LiIn3AlAs3Se2 [Imm2]
functional: r²SCAN+rVV10
modulus of rigidity (G): 24 GPa
Young's modulus: 63 GPa

In₃GaS₄ [Pm]
functional: r²SCAN+rVV10
modulus of rigidity (G): 23 GPa
Young's modulus: 57 GPa